Simulation summary

We ran transition-state theory on optB88-vdW//r²SCAN+rVV10 on (cyclopentadienyl)tris(dimethylamido)hafnium adsorbed on a full inhibitor layer of acetic acid (bound by AcOH + NH2* → C2H3O2* + NH3; 4.3 per nm²), less one molecule per cell, on amorphous Si3N4 with surface densities of 4.3 NH2 and 4.3 NH per nm² (slab cell with a surface area of 1.16 nm²) (remark: not checked against measurements; one patch of a glass that a learned potential made; the slab has a lower form; with estimated vibrations) and found that its Arrhenius activation energy of molecular desorption (250 °C) is 1.04 eV, its log10 of the rate constant of molecular desorption in s⁻¹ (150 °C) is 6.7, its log10 of the rate constant of molecular desorption in s⁻¹ (250 °C) is 9.1 and its log10 of the rate constant of molecular desorption in s⁻¹ (350 °C) is 10.7.

When H2O adsorbed on a full inhibitor layer of butanethiol (bound by BuSH + OH* → C4H9S* + H2O; 2.7 per nm²) on amorphous TiO2 with 4.1 OH per nm² (1.46 nm² cell) is calculated with transition-state theory on ωB97M-V//r²SCAN+rVV10 (remark: r2SCAN+rVV10 missed its lab check on layers' densities and losses; one patch of a glass that a learned potential made), the Arrhenius activation energy of molecular desorption (250 °C) is 0.71 eV, the log10 of the rate constant of molecular desorption in s⁻¹ (150 °C) is 7.4, the log10 of the rate constant of molecular desorption in s⁻¹ (250 °C) is 9.0, the log10 of the rate constant of molecular desorption in s⁻¹ (350 °C) is 10.1 and the log10 of the rate constant of molecular desorption in s⁻¹ (450 °C) is 10.9.

When Mo(CO)6 adsorbed on a full inhibitor layer of CF3COOH (bound by CF3COOH + OH* → C2O2F3* + H2O; 3.4 per nm²), less one molecule per cell, on amorphous SiO2 with 4.1 OH per 100 Å² of surface (slab cell with a surface area of 1.45 nm²) is calculated with transition-state theory on optB88-vdW//r²SCAN+rVV10 (remark: not checked against measurements; one patch of a glass that a learned potential made; the slab has a lower form; with estimated vibrations), the Arrhenius activation energy of molecular desorption (250 °C) is 0.70 eV, the log10 of the rate constant of molecular desorption in s⁻¹ (150 °C) is 8.0, the log10 of the rate constant of molecular desorption in s⁻¹ (250 °C) is 9.7 and the log10 of the rate constant of molecular desorption in s⁻¹ (350 °C) is 10.7.

When (ethylcyclopentadienyl)(pyrrolyl)ruthenium adsorbed on native oxide of tungsten, modeled as amorphous WO3 with 4.1 OH per nm² (slab cell with a surface area of 1.46 nm²) is calculated with transition-state theory on optB88-vdW//r²SCAN+rVV10 (remark: not checked against measurements; one patch of a glass that a learned potential made), the Arrhenius activation energy of molecular desorption (250 °C) is 1.49 eV, the log10 of the rate constant of molecular desorption in s⁻¹ (150 °C) is 1.0, the log10 of the rate constant of molecular desorption in s⁻¹ (250 °C) is 4.4, the log10 of the rate constant of molecular desorption in s⁻¹ (350 °C) is 6.7 and the log10 of the rate constant of molecular desorption in s⁻¹ (450 °C) is 8.3.